Crystal  System  Method  Remark  Thermochemical threshold energy at 0 K [eV]
gas-phase dissociative ionization e⁻ + SiH3CH2SiH2Me → CH3SiH2CH2SiH2 + H⁺ + 2 e⁻  parent molecule: 1,3-disilabutane  r2SCAN-D4//ωB97X-D3(BJ)  not checked against measurements  17.30
gas-phase electron-impact dissociative ionization e + TiCl4(OH2) → TiCl3(OH2)⁺ + Cl + 2e  -  r2SCAN-D4//ωB97X-D3(BJ)  not checked against measurements  10.87
Cl⁺ fragment ion production via e⁻ + CrO2Cl2 → CrO2Cl + Cl⁺ + 2e⁻ in the gas phase  -  B2GP-PLYP-D3(BJ)//ωB97X-D3(BJ)  not checked against measurements; the double hybrid and the other functionals disagree; spin-contaminated  19.17
gas-phase dissociative electron attachment e⁻ + VO(OiPr) → V(OiPr)⁻ + O  -  ωB97M-V//ωB97X-D3(BJ)  not checked against measurements  5.57
ion-pair process e⁻ + GaH2(OH2) → [GaH2]⁻ + [H2O]⁺ + e⁻ (gas phase)  -  CCSD(T)//ωB97X-D3(BJ)  not checked against measurements  11.72
the gas-phase dissociative electron attachment e⁻ + ZnCl(dmp) → Zn(dmp)⁻ (rearranged) + Cl  dmp: 3-dimethylaminopropyl  r2SCAN-D4//ωB97X-D3(BJ)  not checked against measurements  4.45
electron-induced dipolar dissociation of gaseous VCl2 into Cl⁻ and VCl⁺  -  CCSD(T)//ωB97X-D3(BJ)  not checked against measurements  8.81
gas-phase dissociative electron attachment e⁻ + Ta(NEtMe)3 → Ta(NEtMe)2⁻ + NEtMe  -  ωB97M-V//ωB97X-D3(BJ)  not checked against measurements; a ground state's spin is unsure  3.54
reaction W(CO)2(N2)(g) + e⁻ → W(CO)(N2)⁻(g) + CO(g)  -  r2SCAN-D4//ωB97X-D3(BJ)  not checked against measurements  1.28
gas-phase dissociative electron attachment e⁻ + BiPh3 → BiPh2 + Ph⁻  -  B2GP-PLYP-D3(BJ)//ωB97X-D3(BJ)  not checked against measurements  1.75
the gas-phase dissociative electron attachment e⁻ + HNiPr2 → (CH3)2CHNHCH(CH2)CH3 + H⁻  parent molecule: diisopropylamine  r2SCAN-D4//ωB97X-D3(BJ)  not checked against measurements  3.41
O⁺ fragment ion production via e⁻ + WO(NH2)2 → W(NH2)2 + O⁺ + 2e⁻ in the gas phase  -  CCSD(T)//ωB97X-D3(BJ)  not checked against measurements; a large triples correction; a ground state's spin is unsure  21.60
dissociative electron capture by gaseous AlF2I to give AlF2 + I⁻  -  B2GP-PLYP-D3(BJ)//ωB97X-D3(BJ)  not checked against measurements  0.54
gas-phase dissociative ionization e⁻ + AlCl(NMe3) → AlCl + NMe3⁺ + 2 e⁻  -  B2GP-PLYP-D3(BJ)//ωB97X-D3(BJ)  not checked against measurements  8.34
gas-phase dissociative electron attachment e⁻ + GeMe3(NEt2) → GeMe2(NEt2) + CH3⁻  -  r2SCAN-D4//ωB97X-D3(BJ)  not checked against measurements  3.08
gas-phase ion-pair formation e⁻ + SiH2(NMe3) → SiH(NMe3)⁺ + H⁻ + e⁻  -  B2GP-PLYP-D3(BJ)//ωB97X-D3(BJ)  not checked against measurements  8.59
dissociative electron capture by gaseous SiFClBr to give SiFBr + Cl⁻  -  ωB97M-V//ωB97X-D3(BJ)  not checked against measurements  -0.95
the gas-phase dissociative electron attachment e⁻ + AsH2(tBu) → AsH(tBu)⁻ + H  -  ωB97M-V//ωB97X-D3(BJ)  not checked against measurements  2.01
gas-phase dissociative electron attachment e⁻ + InMe(NHtBu) → In(NHtBu) + CH3⁻  -  B2GP-PLYP-D3(BJ)//ωB97X-D3(BJ)  not checked against measurements  0.72
gas-phase dissociative ionization e⁻ + WOCl4(PMe3) → WOCl3(PMe3) + Cl⁺ + 2 e⁻  -  B2GP-PLYP-D3(BJ)//ωB97X-D3(BJ)  not checked against measurements  15.28
gas-phase dissociative ionization e⁻ + Rh(Me-amd)(C2H4) → Rh(Me-amd) + C2H4⁺ + 2 e⁻  Me-amd: N,N'-dimethylacetamidinato  PBE0-D3(BJ)//ωB97X-D3(BJ)  not checked against measurements; a ground state's spin is unsure  12.28
gas-phase dissociative ionization e⁻ + YCl3(NHMe2) → YCl3 + HNMe2⁺ + 2 e⁻  -  B2GP-PLYP-D3(BJ)//ωB97X-D3(BJ)  not checked against measurements  9.96
gas-phase dissociative ionization e⁻ + AcOnBu → nBu + OAc⁺ (rearranged) + 2 e⁻  parent molecule: butyl acetate  r2SCAN-D4//ωB97X-D3(BJ)  -  11.28
gas-phase dissociative electron attachment e⁻ + SiF3(NEt2) → SiF3⁻ + NEt2  -  r2SCAN-D4//ωB97X-D3(BJ)  not checked against measurements  1.99
gas-phase dissociative ionization e⁻ + BMe2(PH3) → BMe2 + PH3⁺ + 2 e⁻  -  ωB97M-V//ωB97X-D3(BJ)  not checked against measurements  10.71
dissociative electron attachment to gas-phase RuCl2(NH2) yielding RuCl(NH2)⁻ + Cl  -  B2GP-PLYP-D3(BJ)//ωB97X-D3(BJ)  not checked against measurements  1.26
SiH3⁻ + ZrCl3 fragmentation channel in DEA to gaseous Zr(SiH3)Cl3  -  PBE0-D3(BJ)//ωB97X-D3(BJ)  not checked against measurements  1.00
the gas-phase dissociative electron attachment e⁻ + SiOClBr → SiOCl + Br⁻  -  ωB97M-V//ωB97X-D3(BJ)  not checked against measurements  0.32
the gas-phase dissociative ionization e⁻ + (CH2SiH2)2 → C2H7Si2⁺ (SMILES [CH]1[SiH2]C[SiH2]1) (rearranged) + H + 2 e⁻  parent molecule: 1,3-disilacyclobutane  CCSD(T)//ωB97X-D3(BJ)  not checked against measurements  10.74
gas-phase dissociative electron attachment e⁻ + HfEtCl3 → HfCl3⁻ + C2H5  -  CCSD(T)//ωB97X-D3(BJ)  not checked against measurements  1.72
the gas-phase ion-pair formation e⁻ + SiH2I → SiH2⁺ + I⁻ + e⁻  -  r2SCAN-D4//ωB97X-D3(BJ)  not checked against measurements  8.51
I⁺ fragment ion production via e⁻ + GaI3 → GaI2 + I⁺ + 2e⁻ in the gas phase  -  B2GP-PLYP-D3(BJ)//ωB97X-D3(BJ)  not checked against measurements  13.08